{"compound": "thermal ALD of NiSi on Ni/Si-terminated NiSi(010) (axes b < a < c) from NiCp2, then SiH4, then H2", "system": "doses: 10 Pa for 2 s then 100 Pa for 10 s then 100 Pa for 10 s, with 5 s purges", "method": "a mean-field microkinetic model on optB88-vdW//rev-vdW-DF2 (worse than guessing on published processes)", "remark": "this model missed its lab check; growth from the precursor alone may be false; the model has no sink for the precursor's carbon, so any that stays limits growth; self-limited growth, off the film's composition", "net Ni growth per cycle at 100 °C [atoms/nm²]": 0.23, "net Si growth per cycle at 100 °C [atoms/nm²]": 0.47, "net Ni growth per cycle at 400 °C [atoms/nm²]": 3.4, "net Si growth per cycle at 400 °C [atoms/nm²]": 6.9}
{"compound": "thermal ALD of nickel on Ni(111) with Ni(CH2CHCH2)2 as the precursor, followed by O2 and then NH3", "system": "doses: 10 Pa for 2 s then 100 Pa for 10 s then 100 Pa for 10 s, with 5 s purges", "method": "a mean-field microkinetic model on r2SCAN+rVV10//rev-vdW-DF2 (worse than guessing on published processes)", "remark": "this model missed its lab check; the model has no sink for the precursor's carbon, so any that stays limits growth; saturation is unsure, as dense layers rebuild the surface; no growth of Ni, with solid NiO favoured; that may be false, as this functional puts deposition too far uphill", "net Ni growth per cycle at 100 °C [atoms/nm²]": 0.00}